Simulation summary

I6InY [C2, No. 5]; r2SCAN+rVV10; volume: 41.0 Å³/atom